Computed values

Compound	Space group	Theory	Result
V2WSe6	C2/m	r2SCAN+rVV10	density of states at the Fermi level with spin-orbit coupling 0.26 per eV per atom
Ta2Zn3Ge	P63/mmc	r2SCAN	density of states at the Fermi level with spin-orbit coupling 0.25 per eV per atom
Pd2Cu5Au2	C2/m	r2SCAN	density of states at the Fermi level with spin-orbit coupling 0.30 per eV per atom
La4SiBi2	I-42d	r2SCAN+rVV10	density of states at the Fermi level with spin-orbit coupling 0.67 per eV per atom
Hf2CrNi	P4/mmm	r2SCAN	density of states at the Fermi level with spin-orbit coupling 0.82 per eV per atom; E_coh with spin-orbit coupling 5.16 eV/atom
Y2RhAuAl4	Amm2	r2SCAN	density of states at the Fermi level with spin-orbit coupling 0.38 per eV per atom
HfFeAs	Pnma	r2SCAN	density of states at the Fermi level with spin-orbit coupling 0.40 per eV per atom
Pt9AuGa2	P4/mmm	r2SCAN	density of states at the Fermi level with spin-orbit coupling 0.96 per eV per atom
YSc2MgAu4	R-3m	r2SCAN	density of states at the Fermi level with spin-orbit coupling 0.43 per eV per atom
WMoBe4	P-3m1	r2SCAN	density of states at the Fermi level with spin-orbit coupling 0.30 per eV per atom
Ti2Pd2Pt	Cmcm	r2SCAN	density of states at the Fermi level with spin-orbit coupling 0.59 per eV per atom
ThNi2Al3	P6/mmm	r2SCAN	density of states at the Fermi level with spin-orbit coupling 0.42 per eV per atom
BaPtGeSi2	I4mm	r2SCAN	density of states at the Fermi level with spin-orbit coupling 0.31 per eV per atom
TiPd2Pt	Cmcm	r2SCAN	density of states at the Fermi level with spin-orbit coupling 0.29 per eV per atom
Ni2NbSn	P63/mmc	r2SCAN	density of states at the Fermi level with spin-orbit coupling 0.69 per eV per atom
Ni2Pt5Ga	Pbam	r2SCAN	density of states at the Fermi level with spin-orbit coupling 0.67 per eV per atom